With HSE, we obtain for Ag2 Cu1 Mo2 in I4mm, tetragonal (under 4 GPa) a calculated band gap of 0.00 eV.
With PBEsol+U, we obtain for Ag1 Ga1 O4 Zn2 in I4̄2m, tetragonal (remark: doubtful: the gap is so narrow that the bands may be crossed or inverted) a calculated smallest direct gap of 0.453 eV.
As measured, Al0.5In0.5N (alloy, wurtzite, P63mc) has an optical gap of 2.56 eV (film, sputtered on sapphire, degenerate n-type 10^20-10^21 cm-3, Burstein-Moss shifted). Calculations on Al1 In1 N2 in R3m, rhombohedral with HSE yield a calculated band gap of 1.67 eV.
With SevenNet-0 (machine-learned potential), we obtain for TaMoW2 in P2/m a lowest optical phonon at the zone centre (negative if imaginary) of 74.84 cm⁻¹.
With HSE, we obtain for S1 Se2 Te1 Zn4 in Pm, monoclinic a volume of 23.7 Å³ per atom.
Calculations on Mo2 Si3 Ti1 in Amm2, orthorhombic (ε_[010] = -0.75%, uniaxial) with r²SCAN yield a lowest optical phonon at the zone centre (negative if imaginary) of 113.0 cm⁻¹.
With r²SCAN+D3(BJ), we obtain for Au1 Cs1 F4 Rb2 in Imm2, orthorhombic a lowest optical phonon at the zone centre (negative if imaginary) of -175.7 cm⁻¹, a mean electronic relative permittivity of 2.611 and a long-wavelength refractive index (mean over directions) of 1.616.
Calculations on Br4ICl3 in Imm2 with r²SCAN+D3(BJ) yield a hole mass (harmonic mean over directions) of 1.505 m_e, a shear modulus (Hill average) of 5.56 GPa, a Young's modulus (Hill average) of 14.23 GPa, a highest zone-centre vibration of the computed cell of 275.4 cm⁻¹, an energy of mixing from BrCl and BrI in the Cmcm structure of -17.26 meV/atom and a Poisson's ratio (Hill average) of 0.279.